Calculated properties

crystal & symmetry & system & method & calculated band gap [eV] \\
\hline
Ca2SeH2 & P-3m1 & - & HSE06 & 2.3 \\
Hf4AuZnN2 & P-6m2 & - & r2SCAN & 0.0 \\
MgCdS2 & Pmn2_1 & uniaxial [001] strain of +2.4%, laterally clamped & HSE06 & 2.9 \\
SnGe2SiTe8 & P-4 & - & PBEsol & 0.2 \\
Li6SbO5I & F-43m & at the lattice parameters of Li6PO5I & HSE06 & 4.1 \\
Al3Ga4N5AsP & Cm & - & PBEsol & 0.0 \\
In4NP2As & Pmm2 & - & B3LYP & 0.6 \\
TlAgNa2Br3Cl3 & P1 & - & PBEsol & 0.4 \\
Rb2CdZnSb2 & P-6m2 & - & LDA & 0.0 \\
ZrHfPb2O6 & R3 & - & HSE06 & 3.9 \\
LiTaIrAl & F-43m & +1.5% biaxial strain in the (001) plane & r²SCANh & 1.0 \\
Ga3InP4 & Pm & under 1.5 GPa & WC & 1.0 \\
Sn2Ir2Zn & P-3m1 & - & PBEsol & 0.0 \\
IrV8 & I4/mmm & - & HSEsol & 0.0 \\
PbCa2SrTeSe3 & Pm & - & GW (G0W0 from HSE06) & 3.3 \\
GaFe5 & C2/m & uniaxial strain ∥ [010]: +0.8% & HSE06 & 0.0 \\